Formula; Symmetry; Case; Theory; Remark; Result; experiment
NaBaZrBiO6; F-43m; +2.4% biaxial strain in the (001) plane; PBE; -; "density 6.032 g/cm³; mean distance to the nearest neighbour 2.278 Å; shortest distance from Ba to its first shell of neighbours 2.987 Å; longest distance from Ba to its first shell of neighbours 3.037 Å; strain normal to the (001) plane -1.002 %"; -
SnCaO₂Se; Amm2; -; PBE; -; "density 4.936 g/cm³; mean distance to the nearest neighbour 2.353 Å; lattice constant a 5.342 Å; lattice constant b 5.850 Å; lattice constant c 5.808 Å; mean distance from the Sn site to its 2 nearest neighbours 2.064 Å"; -
PdNiB2; Pmn21; -; PBEsol; -; "density 8.561 g/cm³; mean distance to the nearest neighbour 1.973 Å; lattice constant a 3.026 Å; lattice constant b 5.857 Å; lattice constant c 4.088 Å; mean distance from the Pd site to its 7 nearest neighbours 2.351 Å"; -
ZnNiNBr; R3m; -; PBE+D3(BJ); not the ground state; "density 6.559 g/cm³; mean distance to the nearest neighbour 2.228 Å; lattice constant a 3.296 Å; lattice constant c 17.60 Å; mean distance from the Ni site to its 3 nearest neighbours 2.185 Å"; -
Cu₂GdLaO₄; C2/m; -; PBE; -; "density 5.825 g/cm³; mean distance to the nearest neighbour 1.963 Å; lattice constant a 11.62 Å; lattice constant b 3.745 Å; lattice constant c 6.496 Å; β of the conventional cell 100.6 °"; -
ordered Rh₃Ge₀.₅Si₀.₅; P4/mmm; -; PBE; -; "density 10.71 g/cm³; mean distance to the nearest neighbour 2.673 Å; lattice constant a 3.819 Å; lattice constant c 7.639 Å; mean distance from the Rh site to its 12 nearest neighbours 2.701 Å"; -
InBNAs; R3m; -; PBEsol; -; "density 6.013 g/cm³; mean distance to the nearest neighbour 1.834 Å; lattice constant a 3.454 Å; lattice constant c 17.20 Å; mean distance from the In site to its 3 nearest neighbours 2.167 Å"; -
AlSbO4; P-421m; -; PBEsol; -; "density 5.646 g/cm³; mean distance to the nearest neighbour 1.902 Å; lattice constant a 4.712 Å; lattice constant c 5.635 Å; mean distance from the Sb site to its 6 nearest neighbours 1.984 Å"; -
Hg₂BaCTe; P3m1; -; PBE; -; "density 8.169 g/cm³; mean distance to the nearest neighbour 2.658 Å; lattice constant a 4.469 Å; lattice constant c 7.971 Å; mean distance from the Hg site to its first shell of neighbours 2.517 Å"; -
KTiSn2O6; Amm2; -; PBEsol; -; "density 3.607 g/cm³; mean distance to the nearest neighbour 2.004 Å; lattice constant a 7.286 Å; lattice constant b 5.833 Å; lattice constant c 9.108 Å; mean distance from the Sn site to its 6 nearest neighbours 2.505 Å"; -
indium monoantimonide; Pa3̄; -; PBEsol; -; "density 6.290 g/cm³; mean distance to the nearest neighbour 2.825 Å; lattice constant a 7.935 Å; mean distance from the Sb site to its 4 nearest neighbours 2.854 Å"; InSb (cubic -43m, F-43m): density 5770 kg/m³, or 5.77 g/cm³
Pb5C4Ge; R3m; -; PBEsol; -; "density 9.270 g/cm³; mean distance to the nearest neighbour 2.332 Å; mean distance from the Pb site to its first shell of neighbours 2.317 Å"; -